Simulation summary

With HSE06, we obtain for IrCoGe2(110) [Fm-3m, #225] (4.2 Å slab) a calculated electronic band gap of 0.00 eV.